Calculated properties

PdAu₄In, (100) film, ca. 9 Å thick, in the ordered crystal's own setting, outermost Au sites occupied by Ni
functional: PBEsol
workfunction: 4.63 eV

Sr₂NiCu(112̄0) in R3m, thickness t = 8.3 Å
functional: r2SCAN+rVV10
workfunction: 2.77 eV

CsPtF₆, (11-20) film, with a thickness of about 8 Å, orientation given in the ordered crystal's own axes
functional: PBEsol
workfunction: 7.85 eV

HfZr₅In₆(001) in Immm, thickness t = 13.2 Å
functional: HSE06
workfunction: 3.94 eV